Calculated properties

An O atom (bonded to 1 In, 1 Ga and 2 Zn at 1.86 to 2.25 Å) in non-crystalline In–Ga–Zn oxide with [In]:[Ga]:[Zn] = 5:1:6 (no defects, quench #7) was studied in LAK on r2SCAN geometries (remark: such values missed their lab check; a learned potential made the glass; the sign means little, as η is near 1), where its NQCC C_Q for ¹⁷O equals 3.64 MHz. A complex of a C atom occupying an As lattice site and a missing As atom in AlAs (aluminum arsenide) (charge 0, Cs symmetry, local vibrational mode: the 2nd highest of 11 found about its light atoms) was studied in RPBE at r2SCAN's lattice (remark: the defect has a further local mode, which wasn't calculated), where its harmonic wavenumber for a supercell of 64 lattice sites with single-k-point sampling equals 610 1/cm. Within r2SCAN+rVV10, Si(OEt)4 adsorbed on bare Al(111) (coverage 0.91 per nm², intact) (remark: this method missed its lab check) is found to have an adsorption energy, defined as E(adsorbate/surface) − E(surface) − E(free adsorbate) of -0.90 eV. A Zn atom (bonded to 4 O; 2.80 Å from the defect) at an O vacancy (charge +2; the missing O was bonded to 2 In and 1 Zn; nearest metals In at 2.3 Å, In at 2.5 Å, Zn at 2.8 Å, Ga at 2.9 Å and Ga at 3.0 Å) in non-crystalline In–Ga–Zn oxide with [In]:[Ga]:[Zn] = 2:1:3 was studied in r2SCAN meta-GGA (remark: not checked against measurements; a learned potential made the glass; without the cell's charged background, about 0.2 eV higher per unit of positive charge; with the core hole its sign may differ), where its ΔE_B(Zn 1s, initial state) with respect to the pristine-film Zn average equals 0.65 eV and its initial-state chemical shift of the Zn 1s XPS binding energy from the same atom's defect-free value equals 0.16 eV. Within RPBE//rev-vdW-DF2, H loss from cyclo[CH2CH2CH2CH2CH2CH2CH2CH2]* to the surface, giving cyclo[CH2CH2CH2CH2CH2CH2CH2CH]* + H*, on Ir(100) (remark: the reactant is unbound in this method, so this means little) is found to have a reaction barrier measured from the adsorbed reactant of 0.41 eV. Within RPBE//r2SCAN+rVV10, the etch step (*O)3Si(CH3) + Cl(g) → (*O)3Si(CH2•) + HCl(g) (Cl• taking H) on (101) surface of α-cristobalite SiO2 with a single-silanol density of 4.9 nm⁻² (in-plane cell area of 1.63 nm²) (remark: not checked against measurements; the product is barely a minimum; without the halogen atom's spin-orbit coupling) is found to have a reaction energy from separated reactants to adsorbed products of -0.07 eV. Within RPBE on r2SCAN geometries, Mn on Ta's site at the stacking fault on (0001) in TaSi2 [P6222] (with a shift of 1/6[2-1-10]) (remark: not checked against measurements; this method finds another magnetic state) is found to have a segregation energy at the site closest to the fault plane (negative = bound) of 0.302 eV and a segregation energy at the lowest-energy site near the fault (negative = bound) of -0.094 eV. Within LAK on r2SCAN geometries, an O atom (bonded to 3 Ga at 1.86 to 1.98 Å) in Ga2O3 in the amorphous state (no defects, quench #5) (remark: such values missed their lab check; a learned potential made the glass) is found to have a NQCC C_Q for ¹⁷O of 5.01 MHz. a Ge dangling bond (backed by three Ge) near the interface of GeO2 on Ge(001) (0.9 Å into the Ge from interface 1, total charge 0, reaction: among the atoms of Ge• + NH3, a step that breaks Ge-Ge and N-H and forms Ge-H and Ge-N) was studied in HISS (remark: one path at one site in one model; an end point may not be fully relaxed; may include a change elsewhere in the stack; not checked against measurements), where its initial-state energy, E_IS, with the lone neutral dangling bond and NH3 in the gas phase as the energy zero equals -0.22 eV. SiCl4* → SiCl3* + Cl* on the Si-terminated NbSi2(10-12) surface with 6.5 CH3/nm² preadsorbed (A = 1.53 nm²) was studied in harmonic transition-state theory on optB88-vdW//rev-vdW-DF2 (remark: the same calculation in rev-vdW-DF2 missed its lab check on clean surfaces' barriers; the barrier may be too high, as the path starts above the reactants' lowest state; the surface itself rearranges; may include a further rebuilding of the surface; the barrier may be too low, as DFT didn't follow the whole path; may be too fast, as any rise to the separated fragments isn't counted), where its log10 of the reactive uptake coefficient at 300 °C, excluding site blocking by the layer equals -11.2. [Cd(H2PO4)2(H2O)4] in water (octahedral, singlet, ligand bound by 2 phosphoryl O, protonated at phosphoryl O ×4; ligand, in any protonation state: phosphate) was studied in B3LYP-D4/C-PCM with no outer waters, where its r(O–H) for the most positive H equals 0.973 Å, its ZPE equals 459.1 kJ/mol and its number of atoms coordinated to Cd equals 6. Within HSE06 hybrid DFT, Ga on Si's site next to Si on C's site in 4H-SiC [P63mc] (4H polytype, charge 0, spin 1/2, on the hexagonal site of Si and the quasi-cubic site of C, about Cs symmetry) is found to have a spin population summed over all C atoms of 0.38 electrons, a spin population summed over all Ga atoms of 0.16 electrons and a spin population summed over all Si atoms of 0.47 electrons. Within HSE06 on r2SCAN+rVV10 geometries, antipolar orthorhombic (Pbca) Hf0.5Zr0.5O2 with Sn on 6.25% of the cation sites (clamped to the polar phase's (001) plane at 0% biaxial strain, in its own lowest orientation, one quasi-random Hf15Zr15Sn2O64 cell) (remark: not checked against measurements) is found to have a HOMO energy relative to the polar Pca2_1 film, anion-aligned of -0.12 eV and a conduction band minimum relative to that of the polar Pca21 film (aligned at the anions) of -0.07 eV. Within transition-state theory with Eckart tunneling on r2SCAN-D4//ωB97X-D3(BJ), the gas-phase formation of SiH(CH3)(OH)2 and CH4 from SiH(CH3)2(OH) and H2O by protonolysis (remark: the same calculation in ωB97M-V missed its lab check on rates) is found to have a log₁₀ of the rate coefficient in cm³ molecule⁻¹ s⁻¹ at 100 °C in the high-pressure limit of -34.8, a log₁₀ of the rate coefficient in cm³ molecule⁻¹ s⁻¹ at 200 °C in the high-pressure limit of -30.7, a log₁₀ of the rate coefficient in cm³ molecule⁻¹ s⁻¹ at 300 °C in the high-pressure limit of -27.9 and a log₁₀ of the rate coefficient in cm³ molecule⁻¹ s⁻¹ at 400 °C in the high-pressure limit of -25.9. Within r2SCAN meta-GGA, an O atom (bonded to 2 Ga and 1 Zn; 3.55 Å from the defect) at an O vacancy holding two H (charge +2; as one H on metal and a hydroxyl; the missing O was bonded to 3 Ga; nearest metals Ga at 1.9 Å, Ga at 2.0 Å, Ga at 2.1 Å, Zn at 3.0 Å and Ga at 3.1 Å) in amorphous Ga-Zn-O with Ga:Zn = 5:1 (remark: not checked against measurements; a learned potential made the glass; without the cell's charged background, about 0.2 eV higher per unit of positive charge; with the core hole its sign may differ) is found to have a ΔE_B(O 1s, initial state) with respect to the pristine-film O average of 0.37 eV and an initial-state chemical shift of the O 1s XPS binding energy from the same atom's defect-free value of -0.10 eV. gaseous GaMe(NEt2) (name: (diethylamido)(methyl)gallium) was studied in binary-encounter-Bethe (BEB) theory on G0W0 levels//ωB97X-D3(BJ) (remark: not checked against measurements), where its total cross section for ionization by electron impact at 50 eV equals 20.3 Å², its total cross section for ionization by electron impact at 70 eV equals 21.3 Å², its total cross section for ionization by electron impact at 100 eV equals 20.6 Å², its total cross section for ionization by electron impact at 200 eV equals 16.4 Å², its total cross section for ionization by electron impact at 500 eV equals 9.82 Å² and its total cross section for ionization by electron impact at 1000 eV equals 6.04 Å². Within r2SCAN meta-GGA, a complex of a Te atom occupying an As lattice site and a Zn atom occupying a Ga lattice site in GaAs (gallium arsenide) (net charge 0 e) (remark: such values missed their lab check; one k-point can split like atoms by about 0.3 eV) is found to have an initial-state As 3d core-level shift (CLS) in binding energy vs. pristine bulk, mean over 3 atoms 3.0 Å from the defect centre of -0.30 eV. Within rev-vdW-DF2, MoS2, 5 layers, stacking AbA BcB AbA BcB CbC (stacking listed bottom to top, anions in uppercase) (remark: not checked against measurements; this method probably binds layers somewhat too strongly) is found to have an interlayer binding energy E_b per interface of 22.69 meV/Å². Within TASK on r2SCAN+rVV10 geometries, a shorted capacitor of tetragonal (P42/nmc) ZrO2 (100) between O-ended IrO2(100) electrodes (8 cation planes thick, clamped to the polar phase's lattice, pseudocubic indices, fourfold axis in the plane along the polar phase's long axis, rutile IrO2 strained to fit the film, single domain) (remark: not checked against measurements) is found to have an OOP electric field magnitude in the film of 0.0 MV/cm. Within optB86b-vdW on r2SCAN geometries, vacancy-mediated Sc diffusion in Ru1 Ti1 [No. 221] (substituting for Ti, as a complex with a vacant Ti site) (remark: the same calculation in r2SCAN missed its lab check; an upper bound) is found to have an extrinsic diffusion activation energy (fixed vacancy concentration) of 2.62 eV. The reaction H2S(g) → S(surface) + H2(g) on initially bare Rh(111), after adsorbing 5.4 S per nm² (0.75 nm² cell) was studied in r2SCAN+rVV10 (remark: this method missed its lab check; r2SCAN+rVV10's magnetism here may be an artefact), where its mean differential reaction energy over the range from zero to this coverage equals -2.43 eV. Br in an interstitial position in PtAl2 (platinum dialuminide) [No. 225] (most stable configuration, Br on the site of a displaced Pt atom, 8 Al and 1 Pt neighboring Br, host Pt left off lattice positions) was studied in r2SCAN meta-GGA, where its shortest bromine-aluminum distance equals 2.69 Å, its shortest bromine-platinum distance equals 3.42 Å and its Br offset from the closest perfect-lattice Pt position (a vacancy) equals 0.50 Å. CH3* on (CH3)3CN-precovered Mo(110), 2.9 (CH3)3CN nm⁻² (A = 1.75 nm²) was studied in r2SCAN+rVV10//rev-vdW-DF2 (remark: the same calculation in rev-vdW-DF2 missed its lab check on clean surfaces), where its energy of adsorption (negative = exothermic) equals -2.48 eV. the reaction Sc(N(CH3)2)3* → Sc(CH3NCH2)(N(CH3)2)2* + H* on Al/Sc-terminated Al3Sc(111) precovered with 10.3 Sc per nm² (A = 2.03 nm²) was studied in harmonic transition-state theory on optB88-vdW//rev-vdW-DF2 (remark: the same calculation in rev-vdW-DF2 missed its lab check on clean surfaces' barriers; the program warned about an electronic state; may be too fast, as any rise to the separated fragments isn't counted), where its log10 of the rate constant of the forward reaction in s⁻¹ at 200 °C equals 9.3, its log10 of the rate constant of the forward reaction in s⁻¹ at 300 °C equals 9.9, its log10 of the rate constant of the forward reaction in s⁻¹ at 400 °C equals 10.3 and its log10 of the reactive sticking coefficient at 300 °C equals 0.0. Within DD-PBE0 on HSE06 geometries, a complex of a N atom occupying an O lattice site and a Ti atom occupying a Mg lattice site in MgO (magnesium oxide) (charge +2, spin 1/2, about C2v symmetry, nucleus: O with 1 Ti at 2.01 Å and 5 Mg at 2.14 to 2.23 Å, 4.01 Å from the atom with the most spin) is found to have an isotropic ¹⁷O HFCC of 2.33 MHz, an A_dip(¹⁷O) (A∥ = A_iso + 2A_dip) of 0.23 MHz, an e²qQ/h for ¹⁷O of -0.63 MHz and an integrated spin magnetization in the atom's Voronoi volume of -0.003 electrons. An O atom (bonded to 3 In; to 4 In without the defect; 3.01 Å from the defect) at an O vacancy (charge +2; the missing O was bonded to 2 In and 2 Zn; nearest metals Zn at 2.4 Å, In at 2.6 Å, Zn at 2.6 Å, In at 2.7 Å and In at 3.3 Å) in non-crystalline In–Ga–Zn oxide with [In]:[Ga]:[Zn] = 5:1:3 was studied in r2SCAN meta-GGA (remark: such values missed their lab check; a learned potential made the glass; includes a lasting rearrangement of the glass), where its NQCC C_Q for ¹⁷O equals 4.88 MHz and its η_Q equals 0.37. A Cd atom occupying a N lattice site in WN (tungsten mononitride) [No. 221] was studied in r2SCAN meta-GGA, where its q_Bader(Cd) equals 0.36 e, its local magnetic moment on Cd equals 0 Bohr magnetons, its Ω_rel equals 12.1 Å3, its shortest cadmium-nitrogen distance equals 2.26 Å and its shortest cadmium-tungsten distance equals 2.67 Å. Within r2SCAN+rVV10, the etch step F2(g) → F (on the site's own Si and its neighbour Si) + F (on the site's own Si), with the surface's Si-Si parted (the first reaction of F2 near the Si-Si back bond of (*Si)(*SiF)SiF2; once the site has reacted with 1 F2) on Si(110) with a single fluorine atom chemisorbed on each first-layer silicon atom (in-plane cell area of 1.25 nm²) is found to have a TS bond distance of the F–F bond cleaved in the reaction of 1.45 Å. Within HSE06 hybrid DFT, a complex of a Mg atom occupying a Si lattice site and Si on the N site in β-silicon nitride [No. 176] (charge -2, spin 1/2, on the N site with 3 Si at a mean 1.74 Å, about Cs symmetry, nucleus: N with 2 Si at 1.65 to 1.66 Å and 1 Mg at 1.95 Å, 2.8 Å from the atom with the most spin, mean of 2 alike) is found to have a ¹⁴N Fermi contact hyperfine constant of 13.8 MHz, a ¹⁴N dipolar HFCC A_dip (A∥ = A_iso + 2A_dip) of 2.63 MHz, a ¹⁴N nuclear quadrupole coupling constant of 1.48 MHz, a quadrupolar asymmetry parameter η_Q of 0.09, an integrated spin magnetization in the atom's Voronoi volume of 0.052 electrons and a l = 0 projected spin population in the atom's PAW sphere of 0.005 electrons. a bilayer of SnSSe (S-Sn-Se from the bottom) on ZrS2 in AbC CaB stacking (sites lettered from the bottom, anions in capitals, strained to a common lattice) was studied in rev-vdW-DF2 (remark: not checked against measurements; sensitive to the choice of valence shells), where its relative energy with respect to AbC AbC stacking equals 81.16 meV per unit cell and its perpendicular distance between facing atomic planes of neighbouring layers equals 3.541 Å. Within G0W0@ωB97X-D3(BJ)//ωB97X-D3(BJ), gaseous AlBr3(SMe2) (name: tribromo(dimethyl sulfide)aluminium) (remark: not checked against measurements) is found to have an electron binding energy of occupied level 14, numbered downward from the highest with degenerate levels taken together of 23.5 eV, an electron binding energy of occupied level 15, numbered downward from the highest with degenerate levels taken together of 24.1 eV and an electron binding energy of occupied level 16, numbered downward from the highest with degenerate levels taken together of 26.6 eV. Within r2SCAN meta-GGA, an O atom (bonded to 1 Ga and 2 Zn; 3.50 Å from the defect) at an O vacancy (charge +2; the missing O was bonded to 1 Ga and 3 Zn; nearest metals Ga at 2.0 Å, Zn at 2.1 Å, Zn at 2.6 Å, Zn at 2.7 Å and Ga at 3.2 Å) in amorphous Ga-Zn-O with Ga:Zn = 1:5 (remark: such values missed their lab check; a learned potential made the glass) is found to have a NQCC C_Q for ¹⁷O of 3.81 MHz and a η_Q of 0.10.